DFT results

compound  functional  remark  log₁₀ of the forward rate constant k$_{f}$ (s⁻¹) at 200 °C  log₁₀ of the forward rate constant k$_{f}$ (s⁻¹) at 300 °C  log₁₀ of the forward rate constant k$_{f}$ (s⁻¹) at 400 °C  log10 of the reverse rate coefficient in s⁻¹ per surface site at 300 °C, for unit coverages of the reacting species
Mo(PF$_{3}$)$_{5}$* → Mo(PF$_{3}$)$_{4}$* + PF$_{3}$* on Si-terminated Mo$_{5}$Si$_{3}$(110)  harmonic transition-state theory on r2SCAN+rVV10//rev-vdW-DF2  the same calculation in rev-vdW-DF2 missed its lab check on barriers  6.6  7.8  8.6  -3.8